Computed values

Compound & Symmetry & Functional & Result \\
\hline
Mg3GeTe4 & I-42m & SevenNet-0 (machine-learned potential) & B$_{0}$ 38 GPa \\
Hg$_{3}$STe$_{2}$ & Imm2 & DFT (r2SCAN) & atomic volume 32.1 A^3/atom \\